DFT results

Formula & Case & Theory & Remark & Harmonic frequency ω [1/cm] & Harmonic wavenumber ν̃ of the deuterated analogue (D instead of H) [1/cm] \\
\hline
bare silicon (001) surface with a 2×1 reconstruction & band of the scissor of AsH2 bonded to Si (one mode per cell) at the reacting site after the step AsH3(g) → AsH2* + H* (at the two atoms of one dimer (bare Si and bare Si)), lateral cell size 2.4 nm² & r2SCAN+rVV10 & the product may have lower forms & 970 & 690 \\